DFT results

gas-phase ion-pair production with cation rearrangement (e⁻ + Ti(GeH3)Cl3 → Ti(GeH3)Cl2⁺ + Cl⁻ + e⁻) was studied in r2SCAN-D4//ωB97X-D3(BJ) (remark: not checked against measurements; a ground state's spin is unsure), where its thermodynamic threshold (T = 0 K) equals 8.53 eV.